When a neutral phosphorus vacancy (VP) in BaThP2O8 (C2/c) (48-atom supercell, referenced to the pure elements) is calculated with optB86b-vdW (remark: doubtful: it includes the strain energy of another functional's geometry), the E_form is 12.2 eV.
When a neutral magnesium-on-yttrium antisite defect (MgY) in Mg9LaY2 (C2/m) (36-atom supercell, referenced to the pure elements) is calculated with PBEsol, the E_form is 0.3 eV.